{"formula": "C16H15IN2", "sg": "P-1", "xc": "r2SCAN+rVV10", "2p-projected electron count per C site in the occupied bands": 2.7, "centre of gravity of the occupied C 2p states with respect to the top of the valence band [eV]": -5.24, "1s-projected electron count per H site in the occupied bands": 0.6, "centre of gravity of the occupied H 1s states with respect to the top of the valence band [eV]": -6.29, "2p-projected electron count per N site in the occupied bands": 3.0, "centre of gravity of the occupied N 2p states with respect to the top of the valence band [eV]": -6.32}
{"formula": "V4CuAlC2", "sg": "P-6m2", "xc": "r2SCAN", "2p-projected electron count per C site in the occupied bands": 3.3, "occupied C 2p band center relative to the Fermi level [eV]": -4.70}
{"formula": "MgAgInGa", "sg": "R3m", "xc": "r2SCAN", "4s-projected electron count per Ga site in the occupied bands": 1.3, "occupied Ga 4s band center relative to the Fermi level [eV]": -6.59, "4p-projected electron count per Ga site in the occupied bands": 2.8, "occupied Ga 4p band center relative to the Fermi level [eV]": -3.05}
{"formula": "TiNi9As2", "sg": "P4/mmm", "xc": "r2SCAN", "3d-projected electron count per Ti site in the occupied bands": 2.9, "occupied Ti 3d band center relative to the Fermi level [eV]": -3.00, "3d-projected electron count per Ni site in the occupied bands": 8.9, "occupied Ni 3d band center relative to the Fermi level [eV]": -2.23, "4s-projected electron count per As site in the occupied bands": 1.7, "occupied As 4s band center relative to the Fermi level [eV]": -12.83}
{"formula": "Hf2TiCo2Si3", "sg": "Cmcm", "xc": "r2SCAN", "3p-projected electron count per Si site in the occupied bands": 3.1, "occupied Si 3p band center relative to the Fermi level [eV]": -3.64}
{"formula": "LaAg5Al2", "sg": "Immm", "xc": "r2SCAN", "3p-projected electron count per Al site in the occupied bands": 2.5, "occupied Al 3p band center relative to the Fermi level [eV]": -2.66}
{"formula": "BaAg2Sn2", "sg": "I4/mmm", "xc": "r2SCAN", "5p-projected electron count per Ba site in the occupied bands": 6.0, "occupied Ba 5p band center relative to the Fermi level [eV]": -13.73, "4d-projected electron count per Ag site in the occupied bands": 9.8, "occupied Ag 4d band center relative to the Fermi level [eV]": -4.94, "5s-projected electron count per Sn site in the occupied bands": 1.7, "occupied Sn 5s band center relative to the Fermi level [eV]": -7.00}
{"formula": "K2CN4O5", "sg": "P21/c", "xc": "r2SCAN", "2p-projected electron count per O site in the occupied bands": 4.6, "centre of gravity of the occupied O 2p states with respect to the top of the valence band [eV]": -2.84}
{"formula": "BaAg2SiTe2Se2", "sg": "C2", "xc": "r2SCAN+rVV10", "4d-projected electron count per Ag site in the occupied bands": 9.9, "centre of gravity of the occupied Ag 4d states with respect to the top of the valence band [eV]": -4.54, "5p-projected electron count per Ba site in the occupied bands": 6.0, "centre of gravity of the occupied Ba 5p states with respect to the top of the valence band [eV]": -13.98, "3p-projected electron count per Si site in the occupied bands": 2.4, "5s-projected electron count per Te site in the occupied bands": 1.8}
{"formula": "CaLaIn2", "sg": "I4/mmm", "xc": "r2SCAN", "5p-projected electron count per In site in the occupied bands": 2.4, "occupied In 5p band center relative to the Fermi level [eV]": -1.63}
{"formula": "C14H10N2Se", "sg": "C2/c", "xc": "r2SCAN+rVV10", "4p-projected electron count per Se site in the occupied bands": 3.7, "centre of gravity of the occupied Se 4p states with respect to the top of the valence band [eV]": -2.56}
{"formula": "LaRhPO", "sg": "P4/nmm", "xc": "r2SCAN", "5d-projected electron count per La site in the occupied bands": 1.4, "occupied La 5d band center relative to the Fermi level [eV]": -4.43, "4f-projected electron count per La site in the occupied bands": 0.2, "occupied La 4f band center relative to the Fermi level [eV]": -3.58, "4d-projected electron count per Rh site in the occupied bands": 8.3, "occupied Rh 4d band center relative to the Fermi level [eV]": -3.78}
{"formula": "LiScCr2O8", "sg": "I-4m2", "xc": "r2SCAN", "3d-projected electron count per Sc site in the occupied bands": 1.1, "centre of gravity of the occupied Sc 3d states with respect to the top of the valence band [eV]": -2.91, "3d-projected electron count per Cr site in the occupied bands": 3.9, "centre of gravity of the occupied Cr 3d states with respect to the top of the valence band [eV]": -3.92, "2p-projected electron count per O site in the occupied bands": 4.7, "centre of gravity of the occupied O 2p states with respect to the top of the valence band [eV]": -2.31}
{"formula": "Sr5Ca2Bi5", "sg": "C2/m", "xc": "r2SCAN+rVV10", "6s-projected electron count per Bi site in the occupied bands": 1.8, "occupied Bi 6s band center relative to the Fermi level [eV]": -9.81, "6p-projected electron count per Bi site in the occupied bands": 4.8, "occupied Bi 6p band center relative to the Fermi level [eV]": -1.17}
{"formula": "SrGaZr2N4", "sg": "Cmcm", "xc": "r2SCAN", "4s-projected electron count per Ga site in the occupied bands": 0.6, "occupied Ga 4s band center relative to the Fermi level [eV]": -9.38, "4p-projected electron count per Ga site in the occupied bands": 1.0, "occupied Ga 4p band center relative to the Fermi level [eV]": -6.00, "4d-projected electron count per Zr site in the occupied bands": 2.3, "occupied Zr 4d band center relative to the Fermi level [eV]": -4.62}
{"formula": "Sc5ZnIn3", "sg": "P63/mcm", "xc": "r2SCAN", "3d-projected electron count per Sc site in the occupied bands": 1.8, "occupied Sc 3d band center relative to the Fermi level [eV]": -1.35, "3d-projected electron count per Zn site in the occupied bands": 10, "occupied Zn 3d band center relative to the Fermi level [eV]": -7.36, "5s-projected electron count per In site in the occupied bands": 1.3, "occupied In 5s band center relative to the Fermi level [eV]": -5.71}